According to DFT (r2SCAN), IrRhV₂ [Amm2, No. 38] has an elastic stiffness C44 of 114 GPa, an elastic stiffness C55 of 160 GPa and an elastic stiffness C66 of 77.2 GPa. At the r2SCAN+rVV10 level, Br₈CsGa₂Rb [R3̄, No. 148] shows a Cs-site V_zz of -4.30 ×10²¹ V/m², a quadrupole asymmetry parameter for cesium of 0.00, a magnitude of e²qQ/h at the Cs site of 0.357 MHz, a maximum cesium nuclear quadrupole resonance (NQR) frequency of 0.076 MHz, a Rb-site V_zz of 0.167 ×10²¹ V/m² and a quadrupole asymmetry parameter for rubidium of 0.00. At the r2SCAN+rVV10 level, UO₂(H₂AsO₄)₂·H₂O [C2/c, No. 15] shows an elastic stiffness C11 of 76.5 GPa, an elastic stiffness C12 of 13.2 GPa, an elastic stiffness C13 of 35.6 GPa, an elastic stiffness C22 of 62.8 GPa, an elastic stiffness C23 of 18.7 GPa and an elastic stiffness C33 of 53.1 GPa. According to r2SCAN+rVV10, Bi₂LaPd₂ [P2₁/m, No. 11] has a reflectivity at 450 nm of 47 %, a reflectivity at 550 nm of 50 %, a reflectivity at 633 nm of 49 % and a reflectivity at 650 nm of 49 %. According to r2SCAN+U, CoO₅Zn₄ [P3m1, No. 156] has a shear modulus of 40.3 GPa, a Young modulus of 111 GPa, a Poisson's ratio ν of 0.38, a mass density of 5.61 g/cm^3, a bulk modulus of 149 GPa and an elastic anisotropy index Aᵁ of 0.10. At the DFT (r2SCAN) level, Al₃GeMg₂ [R3̄m, No. 166] shows a PDOS(E_F) of aluminum 3p orbitals per eV per atom of Al of 0.29, a PDOS(E_F) of germanium 4s orbitals per eV per atom of Ge of 0.089 and a PDOS(E_F) of germanium 4p orbitals per eV per atom of Ge of 0.36. According to DFT (r2SCAN), C₂Ti₃Zn MAX phase has a shear modulus of 102 GPa, a Young modulus of 250 GPa, a Poisson's ratio ν of 0.23, a mass density of 5.14 g/cm^3, a bulk modulus of 153 GPa and an elastic anisotropy index Aᵁ of 0.45. According to DFT (r2SCAN), Sc2Pt4GaSi3 [P-4m2] has an avg. Bader charge (Sc) of 1.68 e, an avg. Bader charge (Pt) of -1.68 e, an avg. Bader charge (Ga) of 0.66 e and an avg. Bader charge (Si) of 0.90 e. According to r2SCAN+rVV10, O₂SbSr₂Te₂ [C2/m, No. 12] has a N(E_F) including spin-orbit coupling of 0.19 per eV per atom. At the DFT (r2SCAN) level, Al₃AuCu₂Zr₃ [P6̄2m, No. 189] shows a calculated VBM–CBM gap of 0.00 eV. At the DFT (r2SCAN) level, HgNi [Pm3̄m, No. 221] shows a K_0 of 142 GPa. At the DFT (r2SCAN) level, CrN₄SrZr₂ [Cmcm, No. 63] shows a Cr 3d orbital occupancy per atom of 4.5, an occupied Cr 3d band centre relative to E_F of -3.69 eV, a Zr 4d orbital occupancy per atom of 2.3, an occupied Zr 4d band centre relative to E_F of -4.01 eV, a N 2p orbital occupancy per atom of 4.2 and an occupied N 2p band centre relative to E_F of -4.62 eV. At the r2SCAN+rVV10 level, BrCl₅Pb [C2/c, No. 15] shows a Pb 6s orbital occupancy per atom of 1.3, a DOS-weighted average of E − E_VBM over occupied Pb 6s states of -8.83 eV, a Pb 6p orbital occupancy per atom of 1.5, a Br 4p orbital occupancy per atom of 4.9, a DOS-weighted average of E − E_VBM over occupied Br 4p states of -1.80 eV and a Cl 3p orbital occupancy per atom of 5.3. At the r2SCAN+rVV10 level, Fr2ZnBr4 [P21/m] shows an average QTAIM atomic volume of Fr of 43.8 Å^3, an average QTAIM atomic volume of Zn of 13.5 Å^3 and an average QTAIM atomic volume of Br of 41.7 Å^3. At the DFT (r2SCAN) level, CoFe₂V₂ [Cmcm, No. 63] shows a heat of formation of -0.06 eV per atom. At the DFT (r2SCAN) level, La2AlGe [P21/m] shows a mean atomic volume of 28.2 A^3/atom.